{"formula": "TiW₆", "sg": "R3̄m, No. 166", "xc": "HSE03", "density of electronic states g(E) within roughly 0.4 eV on either side of the Fermi level [states/eV per atom]": 0.399}
{"formula": "YbAl₂Ge₂", "case": "(0001) film, thickness of about 14 Å, with substitution of the outermost Al by In", "xc": "r2SCAN", "remark": "doubtful", "density of electronic states g(E) within roughly 0.2 eV on either side of the Fermi level [states/eV per atom]": 0.150}
{"formula": "ordered Cd₀.₅Zn₀.₅S", "sg": "Pmn2₁, No. 31", "case": "(110) surface plane, 3.4 Å thick layer", "xc": "r2SCAN+rVV10+SOC", "remark": "doubtful: it includes the strain energy of another functional's geometry", "E_surf [J/m2]": 0.44}
{"formula": "LaAg₃Al", "sg": "I4mm, No. 107", "case": "(100) surface plane, 4.3 Å thick layer", "xc": "r2SCAN", "E_surf [J/m2]": 1.00}
{"formula": "Zr₃C₂N", "sg": "P3̄m1, No. 164", "xc": "MACE-MPA-0 (machine-learned potential)", "formation energy from the elements [eV/atom]": -1.21}
{"formula": "CaMg2Zn9", "sg": "C2/m", "case": "Al substituting for Zn (site 2 of 3), 1 in 27", "xc": "r2SCAN+SOC", "remark": "doubtful: it includes the strain energy of another functional's geometry", "substitution energy E_sub [eV]": 0.24}
{"formula": "In5GaN5Sb", "sg": "P3m1", "case": "neutral N vacancy (site 4 of 5), 36-atom cell, from the pure elements", "xc": "PET-MAD-S 1.6 (machine-learned potential)", "defect formation enthalpy ΔHf [eV]": 1.50}
{"formula": "PdSnSe2", "sg": "R-3m", "case": "(11-20) surface, 3.9 Å film", "xc": "r2SCAN", "electron work function [eV]": 4.68}